A Zn atom (bonded to 4 O at 1.94 to 2.12 Å) in amorphous multicomponent oxide with In, Ga and Zn cations in a mole ratio of 5:1:6 (defect-free quenched configuration #4) was studied in HSE06 on r²SCAN geometries (remark: such values missed their lab check; a learned potential made the glass), where its quadrupole coupling C_Q of ⁶⁷Zn equals 26.0 MHz.
A Zn atom (bonded to 4 O; 3.95 Å from the defect) at interstitial H (charge -1; as H on metal; nearest metals In at 1.9 Å, In at 1.9 Å, Zn at 3.5 Å, Zn at 3.5 Å and In at 3.6 Å) in amorphous multicomponent oxide with In, Ga and Zn cations in a mole ratio of 4:2:3 was studied in HSE06 on r²SCAN geometries (remark: such values missed their lab check; a learned potential made the glass; usually not the lowest form at this charge; includes a lasting rearrangement of the glass), where its quadrupole coupling C_Q of ⁶⁷Zn equals -25.4 MHz.
A Zn atom (bonded to 5 O; 3.12 Å from the defect) at an O vacancy holding two H (charge 0; as two H on metals; the missing O was bonded to 1 In and 3 Zn; nearest metals Zn at 1.9 Å, Zn at 2.1 Å, Zn at 2.2 Å, In at 2.3 Å and Zn at 3.0 Å) in In-Zn-O in the amorphous phase (In:Zn at. ratio 1:3) was studied in HSE06 on r²SCAN geometries (remark: such values missed their lab check; a learned potential made the glass), where its quadrupole coupling C_Q of ⁶⁷Zn equals 35.7 MHz.
A Zn atom (bonded to 4 O; 3.78 Å from the defect) at interstitial H (charge -1; as a hydroxyl; nearest metals In at 2.7 Å, In at 2.7 Å, In at 2.9 Å, In at 3.1 Å and Zn at 3.1 Å) in In-Zn-O in the amorphous phase (In:Zn at. ratio 1:1) was studied in DFT (r2SCAN) (remark: such values missed their lab check; a learned potential made the glass; it may ionize in a larger cell; metals trap two of the electrons, and in HSE06 such forms are almost never as stable as charge +1; includes a lasting rearrangement of the glass), where its quadrupole coupling C_Q of ⁶⁷Zn equals 9.3 MHz and its field-gradient asymmetry η equals 0.73.
Within DFT (r2SCAN), a Zn atom (bonded to 5 O and 1 H; to 6 O without the defect; 1.87 Å from the defect) at an O vacancy holding one H (charge -1; as H on metal; the missing O was bonded to 1 Ga and 3 Zn; nearest metals Ga at 1.6 Å, Zn at 1.6 Å, Ga at 2.0 Å, Ga at 3.2 Å and Ga at 3.3 Å) in amorphous multicomponent oxide with In, Ga and Zn cations in a mole ratio of 1:3:2 (remark: such values missed their lab check; a learned potential made the glass; it may ionize in a larger cell; metals trap two of the electrons, and in HSE06 such forms are almost never as stable as charge +1) is found to have a quadrupole coupling C_Q of ⁶⁷Zn of 10.5 MHz and a field-gradient asymmetry η of 0.46.
Within LAK on r²SCAN geometries, a Zn atom (bonded to 5 O; 3.66 Å from the defect) at interstitial H (charge -1; as H on metal; nearest metals Zn at 1.6 Å, Zn at 1.7 Å, Zn at 2.2 Å, Zn at 2.8 Å and Zn at 3.2 Å) in Ga-Zn-O in the amorphous phase (Ga:Zn at. ratio 1:5) (remark: such values missed their lab check; a learned potential made the glass; usually not the lowest form at this charge; includes a lasting rearrangement of the glass) is found to have a quadrupole coupling C_Q of ⁶⁷Zn of -18.9 MHz.
Within DFT (r2SCAN), a Zn atom (bonded to 3 O; 2.37 Å from the defect) at interstitial H (charge +1; as a hydroxyl; nearest metals Zn at 2.4 Å, Zn at 2.4 Å, Zn at 2.4 Å, Zn at 2.5 Å and Zn at 2.5 Å) in In-Zn-O in the amorphous phase (In:Zn at. ratio 1:5) (remark: such values missed their lab check; a learned potential made the glass) is found to have a quadrupole coupling C_Q of ⁶⁷Zn of 49.0 MHz and a field-gradient asymmetry η of 0.33.
A Zn atom (bonded to 5 O at 1.91 to 2.45 Å) in melt-quenched amorphous InGaZnO4 (quench rate 3 K/ps) (defect-free quenched configuration #1) was studied in HSE06 on r²SCAN geometries (remark: such values missed their lab check; a learned potential made the glass; the sign means little, as η is near 1), where its quadrupole coupling C_Q of ⁶⁷Zn equals -19.3 MHz.